Compound, Space group, Theory, Average volume per atom [A^3/atom]
Pd2Zn, Pnma, rev-vdW-DF2, 15